Au1 In4 Pd1 (space group P4/mmm), neutral interstitial B (B_i), 24-atom supercell, elemental reference states; r2SCAN; defect formation energy 2.82 eV